{"compound": "monoclinic Ag2Cu2TeO6 (010) surface", "space_group": "C2/m", "system": "13.2 Å film", "method": "HSEsol", "remark": "not the ground state; doubtful: this k-mesh is coarse for a metal", "valence band maximum below the vacuum level [eV]": 6.06}
{"compound": "orthorhombic scandium zinc cadmium silicide (Sc6Zn4CdSi)", "space_group": "Cmmm", "method": "DFT-r2SCAN", "average distance from Cd to its 8 nearest neighbors [Å]": 2.953}
{"compound": "rhombohedral intermetallic Nb3Mo3CoAl", "space_group": "R3", "system": "iron dopant on a cobalt site, 1 in 4", "method": "SOGGA", "mean density of states in a window of roughly ±0.4 eV centred on EF [states/eV per atom]": 1.040, "near-EF spin polarization [%]": 6.27, "total magnetic moment per cell [μB]": 7.188, "maximum site-projected spin moment [μB]": 1.786}
{"compound": "orthorhombic intermetallic MnFePtNi5", "space_group": "Pmmm", "system": "rhenium dopant on a manganese site, 1 in 4", "method": "DFT-r2SCAN", "lattice constant a [Å]": 3.585, "unit-cell parameter b [Å]": 5.131, "length of lattice vector c [Å]": 5.130, "⟨dNN⟩ (dopant site, 12-fold coordination) [Å]": 2.553, "atomic volume change ΔΩ/Ω0 [%]": 0.513}
{"compound": "orthorhombic ordered SrPtSb0.5As1.5", "space_group": "Amm2", "method": "BEEF-vdW", "calculated Eg [eV]": 0.00}
{"compound": "orthorhombic ordered MnGaAl0.5In0.5", "space_group": "Amm2", "method": "DFT-HSE06", "calculated Eg [eV]": 0.00}
{"compound": "orthorhombic intermetallic FeCo2PdNi4", "space_group": "Pmmm", "method": "DFT-PBEsol", "mean density of states in a window of roughly ±0.4 eV centred on EF [states/eV per atom]": 1.142, "near-EF spin polarization [%]": -61.42, "maximum site-projected spin moment [μB]": 2.645}
{"compound": "Cu3Zn", "space_group": "P63/mmc", "system": "Al substituting for Zn, 1 in 6", "method": "DFT-r2SCAN", "remark": "doubtful", "mean density of states in a window of roughly ±0.4 eV centred on EF [states/eV per atom]": 0.256}
{"compound": "orthorhombic ordered YSc0.5In0.5N2", "space_group": "Pmm2", "system": "arsenic dopant on a nitrogen site (next to 3 In, 2 Sc and 1 Y), 1 in 16", "method": "DFT-PBEsol", "substitutional energy [eV]": 2.46}
{"compound": "BaLaTe2", "space_group": "R-3m", "system": "(10-10) surface, 8.0 Å film", "method": "DFT-r2SCAN", "surface formation energy [J/m²]": 0.79}
{"compound": "monoclinic BeZnGe2As4", "space_group": "C2", "method": "DFT-PBEsol", "volume [Å³/atom]": 21.0}
{"compound": "cubic La3CBi", "space_group": "Pm-3m", "method": "MACE-MPA-0 (machine-learned potential)", "bulk modulus B [GPa]": 53}